Computed values

Q: What does r2SCAN on r2SCAN+rVV10 geometries give for the reaction B-O + HF → B-F + H-O of one molecule with one B-O bond in BPSG with an atomic ratio B:P:Si = 3:2:14 (modeled as Si28B6P4O75) (breaking one 1.35 Å bond picked to give a low-energy product, where the target B has 3 bonds to O and the outgoing O has 1 to B and 1 to Si, meeting at 134°) (remark: the same calculation in r2SCAN+rVV10 missed its lab check on reaction energies; the glass is a bond-switching model; the attacked bond doesn't fully break)?
A: The reaction energy relative to the gas-phase molecule and the pristine glass (negative = exothermic) is -1.00 eV.

Q: What does r2SCAN meta-GGA give for an O_i center in alpha-quartz SiO2 (charge +1, C1 symmetry, atom: the defect's O, with 1 O and 1 Si as neighbours)?
A: The largest wavenumber from the one-atom partial Hessian (rest of the lattice frozen) is 884 cm^-1, the Einstein wavenumber along the intermediate principal axis (all other atoms fixed) is 538 cm^-1 and the single-atom vibrational frequency in the softest direction with all other atoms frozen is 212 cm^-1.

Q: What does transition-state theory on rev-vdW-DF2//r2SCAN+rVV10 give for Mo(CO)6 adsorbed on a full inhibitor layer of hexafluoroacetylacetone (enol) (bound by Hhfac + NH2* → C5HO2F6* + NH3; 1.7 per nm²), less one molecule per cell, on amorphous Si3N4, surface groups: 4.3 NH2/nm² + 4.3 NH/nm² (surface cell area 1.16 nm²) (remark: not checked against measurements; one patch of a glass that a learned potential made; the slab has a lower form; with estimated vibrations)?
A: The Arrhenius Ea for molecular desorption at 250 °C is 0.45 eV, the log10[k_des,mol (s⁻¹)] at 150 °C is 11.1, the log10[k_des,mol (s⁻¹)] at 250 °C is 12.1 and the log10[k_des,mol (s⁻¹)] at 350 °C is 12.8.

Q: What does PBE0-D3(BJ)//ωB97X-D3(BJ) give for gaseous Mo(EtCp)(NO) (name: (ethylcyclopentadienyl)(nitrosyl)molybdenum) (remark: not checked against measurements)?
A: The VDE (anion) is 1.49 eV.

Task: estimate the r2SCAN+rVV10//rev-vdW-DF2 result for SiH3Cl adsorbed on Ni/Si-terminated NiSi(111) precovered with 1.9 (Cp) per nm² (1.54 nm² cell) (remark: the same calculation in rev-vdW-DF2 missed its lab check on clean surfaces; an adsorbed state may be short-lived; the clean surface's cell may differ in width).
Answer: ΔE_ads relative to the clean surface (positive = weaker adsorption) -0.08 eV

Q: What does r2SCAN meta-GGA give for a Si_C-O_i pair in 4H-SiC (P63mc, hexagonal) (4H polytype, charge +2, C1 symmetry, local vibrational mode: the 3rd highest of 5, in a phonon gap) (remark: its lab check passed, but had no case like this)?
A: The harmonic ¹⁶O → ¹⁸O isotope shift for the defect O atom is -0.9 cm^-1 and the change in harmonic wavenumber when the defect's silicon-28 atom is replaced by silicon-30 is -4.4 cm^-1.

Task: estimate the harmonic transition-state theory on RPBE//rev-vdW-DF2 result for the elementary step Si2H6* → SiH3SiH2* + H* on the Si termination of tetragonal MoSi2(112) at 12.1 nm⁻² O precoverage (supercell area of 1.24 nm²) (remark: the layer has a lower arrangement that the search missed; the surface itself rearranges; may include a further rebuilding of the surface).
Answer: log10 of the reactive sticking probability at 300 °C, assuming no blocking by the layer -14.6

Task: estimate the DFT-LDA result for Lu/Ta co-doped tetragonal HfO2 (P42/nmc) with 6.25% Lu and 6.25% Ta on the cation sites (zero stress, one Hf28Lu2Ta2O64 special quasirandom structure (SQS)) (remark: the same calculation in r2SCAN+rVV10 missed its lab check; the tetragonal cell is distorted, and is tetragonal only on average).
Answer: energy relative to the polar orthorhombic Pca2_1 phase 57.6 meV per formula unit

Q: What does a collision-limit estimate on ωB97M-V//PBE0-D3(BJ) give for the gas-phase reaction In(triaz)3 → In(triaz)2 + triaz (triaz: 1,3-diisopropyltriazenido) (remark: not checked against measurements)?
A: The log10 of an upper bound on the high-pressure rate constant in s⁻¹ at 200 °C is -14.8, the log10 of an upper bound on the high-pressure rate constant in s⁻¹ at 300 °C is -8.1 and the log10 of an upper bound on the high-pressure rate constant in s⁻¹ at 400 °C is -3.4.

Q: What does ωB97X-D3(BJ) give for the transition state of the gas-phase silylation Pt(MeCp)(CH3)3 + Si2H6 → Pt(MeCp)(SiH3)(CH3)2 + SiH3CH3 (singlet-state reaction)?
A: The unsigned imaginary frequency νi is 282 cm^-1, the Pt–Si distance for the extra bond between the two reactants is 2.24 Å, the Pt-Si Mayer bond order (extra bond between the reactants) is 0.72, the Pt–H distance for the extra bond between the two reactants is 1.91 Å, the Pt-H Mayer bond order (extra bond between the reactants) is 0.26 and the Hirshfeld charge of the first reactant fragment is -0.01 e.

Task: estimate the a collision-limit estimate on r2SCAN-D4//PBE0-D3(BJ) result for the gas-phase reaction PMe2(SiH3) → PMe2 + SiH3 (remark: not checked against measurements).
Answer: log10 of an upper bound on the high-pressure rate constant in s⁻¹ at 200 °C -10.8, log10 of an upper bound on the high-pressure rate constant in s⁻¹ at 300 °C -5.8 and log10 of an upper bound on the high-pressure rate constant in s⁻¹ at 400 °C -2.3

Q: What does optB88-vdW//rev-vdW-DF2 give for CHCHC adsorbed on Si-terminated IrSi(011) (axes b < a < c) (remark: the same calculation in rev-vdW-DF2 missed its lab check)?
A: The E_f (vs. CH4(g), H2(g)) is 3.81 eV.

Task: estimate the scalar-relativistic r2SCAN result for the lutetium–osmium neutral-atom pair in isolation (lowest electronic state found, unrestricted calculation).
Answer: difference between the numbers of majority- and minority-spin electrons at 1.2 Å 1, difference between the numbers of majority- and minority-spin electrons at 1.3 Å 1, difference between the numbers of majority- and minority-spin electrons at 1.4 Å 1, difference between the numbers of majority- and minority-spin electrons at 1.5 Å 1, difference between the numbers of majority- and minority-spin electrons at 1.6 Å 1 and difference between the numbers of majority- and minority-spin electrons at 1.8 Å 1

Q: What does PBEsol ΔSCF on HSE06 geometries give for an O atom (bonded to 3 Hf at 2.09 to 2.12 Å; 3.2 Å from the defect's centre; 2.4 Å into the amorphous HfO2 from the interface) at a Si dangling bond (backed by three Si) with added Cl (charge 0; 0.3 Å into the amorphous HfO2 from the interface) in a stack of HfO2 on (001) silicon (remark: atoms' shifts narrowly missed their lab check; one small model of the interface)?
A: The O 1s core-level shift (CLS) referenced to the same atom in the defect-free cell is -0.08 eV, the initial-state O 1s binding energy shift relative to the same atom in the defect-free structure is -0.11 eV and the screening part of the defect-induced O 1s core-level shift (same atom, with vs. without the defect) is 0.03 eV.

Task: estimate the LC-ωPBE-D3(BJ)/SMD//B3LYP-D4 result for the aqueous oxidation of the Si-Ge bond of SiH2(GeH3)-GeH3 (a cluster model of SiGe) by H2O2 with NH3 (3 further explicit waters, etchant at 1 mol/L, its parts already together, an alternative to the lowest path found, one-step oxidation) (remark: this method missed its lab check; ωB97M-V's barriers for Ge and SiGe are far above those from measured etch rates).
Answer: Gibbs free energy barrier at 25 °C (largest rise from the reactants or any preceding minimum) 121.4 kJ/mol

Q: What does LDA on PBEsol geometries give for random substitution of silicon by palladium in hexagonal Pd2Si (P-62m, hexagonal) (12.2 defects per 100 lattice sites, i.e. 37% of the Si sublattice) (remark: the lattice partly rebuilt itself on relaxing; a cell changed shape, which a film might not allow)?
A: The DOS at EF is 0.48 states/(eV atom).